| Compound | Symmetry | Functional | Remark | Energy relative to the composition-weighted average of Rb₂HfCl₆ and K₂HfCl₆ in their Fm-3m forms [meV/atom] |
|---|---|---|---|---|
| KRbHfCl₆ | No. 216 | DFT-r2SCAN | doubtful: the cell and its end members may not have kept one structure | 0.753 |